DFT results

[GGA-PBEsol] ZrRuSi₄C₆ (Pmm2, No. 25): E_f = 0.0 eV atom⁻¹
[rVV10] C32H16O6 (P21/c), at 3 GPa (remark: doubtful: the cell isn't fully relaxed): frequency of the lowest Γ-point optical mode (negative values denote imaginary frequencies) = 25.25 1/cm
[r²SCAN] Sb4Ta2O11 (P-1): volume = 15 Å3/atom
[HSE] CsHfBr₃ (P6₃/mmc, No. 194) (remark: doubtful: it includes the strain energy of another functional's geometry): E_f = -1.4 eV atom⁻¹